Compound & Symmetry & System & Theory & Remark & Magnetization M [μB/atom] & lab value \\
\hline
Ce2Ru3Pt3B4 & P6/mmm & -0.75% uniaxial strain along [0001] & DFT-PBEsol & doubtful & 0.06 & - \\
Mn & Im-3m & - & PW91 & not the ground state & 0.86 & - \\
Co3 Fe1 & Cmmm & - & revTPSS & - & 1.87 & - \\
Cr1 O8 Rb1 Te2 & P321 & - & DFT-r2SCAN & - & 0.00 & - \\
CaRuO3 & Pm-3m & on the lattice of CaSnO3 & rSCAN & - & 0.50 & - \\
TiCo & Pm-3m & - & DFT-PBEsol & - & 0.34 & - \\
Co1 Pt1 Ru2 Si4 & Pm & - & DFT-PBEsol & - & 0.02 & - \\
Fe1 O2 Se2 Ta1 & P2/m & -1.5% [001] uniaxial strain & AM05 & - & 0.00 & - \\
Cu2 Ru1 & Fm-3m & - & DFT-PBEsol & - & 0.60 & - \\
Cd7 Ge1 V1 & Cmmm & - & DFT-PBE & - & 0.00 & - \\
In2 Mn1 Sn1 Te4 & I-42m & (001)-plane biaxial strain: +1.6% & DFT-PBE & - & 0.00 & - \\
Mn1 Se2 & Pnma & same cell size and shape as MnS2 & DFT (LDA) & - & 0.00 & Mn1 Se2 (P-3m1): saturation moment per atom 1.3 μB (monolayer, film, approximate, MBE-grown on GaSe-seeded GaAs) \\
Ba1 Ca1 O6 Ru2 & Imm2 & - & PW91 & - & 0.35 & - \\
Nb2VMn8Al & P3m1 & - & DFT-PBE & - & 0.08 & - \\
Pb2FeNbO6 & Fm-3m & spins ferromagnetic & DFT-HSE06 & - & 0.10 & - \\
Ag1 Cr1 O2 & C2/m & (010)-plane biaxial strain: +1.5% & DFT-PBEsol & - & 0.00 & - \\